Calculated properties

LDA predicts that PtAuRuAl (Pmmm) (at 9 GPa) has a density of states within about 0.2 eV of the Fermi energy of 0.825 states/eV per atom and an average band velocity magnitude at EF of 3.867 10⁵ m/s.

PBEsol predicts that MgSn2ZnO4 (magnesium tin zinc oxide) (Pmmm) has a density of states within about 0.2 eV of the Fermi energy of 0.268 states/eV per atom.

LDA gives SnTa2CGe2 (I-4m2) (remark: doubtful) a density of states within about 0.2 eV of the Fermi energy of 0.608 states/eV per atom.

r2SCAN predicts that Ba2NbSnO6 (barium niobium tin oxide) (Fm-3m) (at 6 GPa) has a density of states within about 0.2 eV of the Fermi energy of 0.798 states/eV per atom.

MS2 gives MoFeB (molybdenum iron boride) (P-62m) a density of states within about 0.2 eV of the Fermi energy of 0.358 states/eV per atom, a near-EF spin polarization of 14.10 % and a maximum atom-resolved spin moment of 1.071 μ_B.

LDA gives PtNiSi (I-4m2) (on the lattice of PtPdSi) a density of states within about 0.2 eV of the Fermi energy of 0.560 states/eV per atom, an average band velocity magnitude at EF of 5.486 10⁵ m/s and a maximum atom-resolved spin moment of 0.000 μ_B.

PBEsol predicts that α-zirconium (P63/mmc) has a density of states within about 0.2 eV of the Fermi energy of 1.021 states/eV per atom, an average band velocity magnitude at EF of 3.342 10⁵ m/s, a direction-averaged ωp of 4.139 eV, an ab-plane unscreened plasma frequency of 3.954 eV, an intraband plasma energy for polarisation parallel to the c axis of 4.487 eV and a direction-averaged ρλ of 12.52 10⁻¹⁶ Ω m².

PW91 predicts that B2 AlRu has a density of states within about 0.2 eV of the Fermi energy of 0.790 states/eV per atom.

PBEsol predicts that elemental selenium (Se) (C2/m) (remark: doubtful: the k-mesh, or the interpolation on it, may be too coarse) has a density of states within about 0.2 eV of the Fermi energy of 0.178 states/eV per atom.

PBE gives Zr3CN2 (Immm) (+1% uniaxial strain along [001]) a density of states within about 0.2 eV of the Fermi energy of 0.286 states/eV per atom, a strain energy per atom of 1.563 meV atom⁻¹ and a longitudinal stress in uniaxial tension (+) or compression (−) of 3.790 GPa.

optB88-vdW gives TiReS4 (P-6m2) (at 6 GPa) a density of states within about 0.2 eV of the Fermi energy of 0.873 states/eV per atom.

PBE gives Si2CGe (P3m1) (+2% biaxial strain in the (10-10) plane, other dimensions held) a density of states within about 0.2 eV of the Fermi energy of 0.241 states/eV per atom and an average in-plane stress (σxx + σyy)/2 (tensile > 0) of 4.891 GPa.

r2SCAN predicts that Pb2Si3 (lead silicide) (Cm) (remark: doubtful) has a density of states within about 0.2 eV of the Fermi energy of 0.048 states/eV per atom.

PBE+D3(BJ) gives zinc monoxide (ZnO) (P4/nmm) (remark: doubtful) a density of states within about 0.2 eV of the Fermi energy of 0.050 states/eV per atom.

PBEsol predicts that LuMn5 (P6/mmm) (on the lattice of LuNi5) has a density of states within about 0.2 eV of the Fermi energy of 1.703 states/eV per atom and a maximum atom-resolved spin moment of 0.012 μ_B.

PBE gives ZrWSi2 (zirconium tungsten silicide) (Pmmm) a density of states within about 0.2 eV of the Fermi energy of 0.555 states/eV per atom and an average band velocity magnitude at EF of 5.475 10⁵ m/s.